DFT results

crystal; space group; functional; remark; calculated band gap [eV]
LiPr2OsO6; P21/c; HSE; 4f levels left out; 2.41
Cs2Li3GaO4; Ibam; HSE; -; 5.50